DFT results

Q: What does r²SCAN+rVV10 with HSE06 band edges give for the RuO$_{2}$(110)/SnO$_{2}$(100) interface (remark: this method failed a lab check: a barrier's change between two metals on one substrate)?
A: The E$_{c}$ − E$_{F}$ at the interface is 0.529 eV and the E$_{F}$ − E$_{v}$ at the interface is 2.32 eV.

Task: estimate the r²SCAN+rVV10 result for Cmcm Y3Ge4(001) on Fm-3m SrO(100) (remark: this method failed a lab check: work of separation).
Answer: work of separation per unit area 0.815 J/m^2

Task: estimate the r²SCAN+rVV10 result for a Pd$_{2}$Si(10-10)/c-BN(110) stack.
Answer: minimum interfacial distance 1.94 Å and interface dipole -0.766 eV

Q: What does r²SCAN+rVV10 give for Fm-3m NaI(100) on Pnma GeSe(100)?
A: The work of separation per unit area is 0.270 J/m^2, the minimum interfacial distance is 3.43 Å and the interface dipole is -0.194 eV.

Task: estimate the r²SCAN+rVV10 result for P63/mmc Re(10-10) on Pbcn W2C(010).
Answer: work of separation per unit area 5.37 J/m^2 and minimum interfacial distance 2.16 Å

Q: What does r²SCAN+rVV10 give for a LiF(100)/LaOF(001) stack?
A: The work of separation per unit area is 0.537 J/m^2, the minimum interfacial distance is 1.87 Å and the interface dipole is -1.08 eV.

Q: What does r²SCAN with HSE06 band edges give for the Pt$_{3}$Al/a-Al$_{2}$O$_{3}$ interface (remark: a learned potential made the glass; doubtful)?
A: The E$_{F}$ − E$_{v}$ at the interface is 3.37 eV.

Q: What does r²SCAN+rVV10 with HSE06 band edges give for a BeF$_{2}$(10-10)/ScAlO$_{3}$(100) heterostructure, fit 2?
A: The valence band offset of BeF$_{2}$ with respect to ScAlO$_{3}$ is -3.13 eV and the conduction band offset of BeF$_{2}$ with respect to ScAlO$_{3}$ is 1.40 eV.

Q: What does r²SCAN+rVV10 with HSE06 band edges give for a SrF$_{2}$(110)/triclinic HfZrO$_{4}$(101) [baddeleyite (-101)] heterostructure?
A: The valence band offset of SrF$_{2}$ with respect to HfZrO$_{4}$ is -3.12 eV and the conduction band offset of SrF$_{2}$ with respect to HfZrO$_{4}$ is 0.585 eV.

Q: What does r²SCAN+rVV10 with HSE06 band edges give for a cubic CdS(110)/SiSe$_{2}$(010) heterostructure?
A: The valence band offset of CdS with respect to SiSe$_{2}$ is -0.0816 eV and the conduction band offset of CdS with respect to SiSe$_{2}$ is -0.628 eV.

Q: What does r²SCAN+rVV10 with HSE06 band edges give for the Cu(100)/KMgF$_{3}$(100) interface (remark: this method failed a lab check: a barrier's change between two metals on one substrate)?
A: The E$_{c}$ − E$_{F}$ at the interface is 4.13 eV and the E$_{F}$ − E$_{v}$ at the interface is 5.67 eV.

Q: What does G0W0 with spin-orbit coupling give for chalcopyrite CaGeN$_{2}$?
A: The computed band gap is 4.33 eV.

Task: estimate the r²SCAN+rVV10 with HSE06 band edges result for PtTeSe/MoSe$_{2}$ bilayer (remark: this method failed a lab check: barrier for holes).
Answer: valence band offset of MoSe$_{2}$ with respect to PtTeSe -0.0405 eV

Task: estimate the r²SCAN+rVV10 result for Ta(110) on top of YAlO$_{3}$(001).
Answer: interfacial separation 1.62 Å

Q: What does r²SCAN+rVV10 give for a Co$_{2}$Al$_{9}$(001)/tetragonal GeO$_{2}$(100) stack (remark: this method failed a lab check: work of separation)?
A: The work of separation per unit area is 2.06 J/m^2.

Task: estimate the HSE06+SOC result for the junction between In$_{x}$Ga$_{1-x}$As (x = 0.25) and In$_{x}$Al$_{1-x}$P (x = 0.3125), pseudomorphic on In$_{0.25}$Ga$_{0.75}$As(001).
Answer: conduction band offset of In$_{0.3125}$Al$_{0.6875}$P with respect to In$_{0.25}$Ga$_{0.75}$As 0.333 eV, valence band offset of In$_{0.25}$Ga$_{0.75}$As with respect to In$_{0.3125}$Al$_{0.6875}$P 0.663 eV, computed band gap of In$_{0.25}$Ga$_{0.75}$As 0.883 eV and computed band gap of In$_{0.3125}$Al$_{0.6875}$P 1.88 eV